Simulation summary

According to r2SCAN, C40 TaSi₂ [P6₄22] (at 600 K) (remark: metallic, and in good metals electrons carry most of the heat; by r2SCAN, their part is 25 W/(m K) at 300 K; the lattice part leaves out scattering by electrons, so may be too high) has a phonon thermal conductivity along the a axis of 8.0 W/(m·K), a phonon thermal conductivity along b of 8.0 W/(m·K) and a κ_ph ∥ c of 11 W/(m·K).
According to r2SCAN, orthorhombic HfO₅S [Pnma] has an E_above_hull of 8 meV atom⁻¹, a crystal binding energy relative to isolated atoms of 5.78 eV per atom, a ρ_calc of 4.35 g/cm^3 and an E_form (SOC) of -2.420 eV per atom.
At the HSE06 + SOC level, electron carriers in orthorhombic PtGeS [Pca2₁] shows a thermoelectric power at 900 K and a carrier density of 1e+18 cm⁻³ of -608 μV/K, a thermoelectric power at 900 K and a carrier density of 1e+19 cm⁻³ of -412 μV/K, a thermoelectric power at 900 K and a carrier density of 1e+20 cm⁻³ of -229 μV/K and a thermoelectric power at 900 K and a carrier density of 1e+21 cm⁻³ of -106 μV/K.
According to r²SCAN+rVV10, tetragonal Bi₃Sr₅F [I4/mcm] has a mean Sr on-site force constant of 61 N/m, a mean Bi on-site force constant of 65 N/m and a mean F on-site force constant of 64 N/m.
At the r²SCAN+rVV10 and PBEsol+U level, tetragonal AlInMnTe₄ [I4̄] shows a C11 of 41.9 GPa, a C12 of 19.2 GPa, a C13 of 26.3 GPa, a C33 of 44.8 GPa, a C44 of 22.8 GPa and a C66 of 17.9 GPa.
At the r2SCAN level, MnP-type PtSi shows a pressure shift rate of the highest-frequency vibrational mode of 2.4 cm-1/GPa, a Grueneisen coefficient of the highest-lying vibrational mode of 1.09, a lowest Grüneisen parameter among modes from 50 cm-1 upward of 1.0 and a K of 188 GPa.
According to r²SCAN+U, monoclinic MnGeO₃ (at 300 K) has a frequency at 50% cumulative lattice thermal conductivity for 100 nm grains of 80 1/cm and a frequency at 90% cumulative lattice thermal conductivity for 100 nm grains of 228 1/cm.
According to r²SCAN + SOC, orthorhombic Bi₂BaO₅ [Cmcm] (remark: The undoped crystal's own electrons and holes change the coefficient by 10 μV/K or more up to 10²⁰ per cm³ at 300 K, up to 10²¹ at 600 K and up to 10²¹ at 900 K, and the second set's often at heavier doping and lower temperature too. Those values, of which some even have their sign reversed, hang on the overlap, and on giving electrons and holes the same relaxation time. r2SCAN can close a real gap. HSE06 gives these bands no gap) has a Seebeck tensor component S_cc at 300 K without doping of -8 μV/K, a Seebeck tensor component S_cc at 600 K without doping of -21 μV/K and a Seebeck tensor component S_cc at 900 K without doping of -17 μV/K.